Sn2Sc2Y2N (I4/mmm) was studied in r2SCAN meta-GGA, where its colour CIELAB (L*) equals 74, its colour CIELAB (a*) equals -5, its colour CIELAB (b*) equals 13 and its colour CIELAB (C*) equals 14.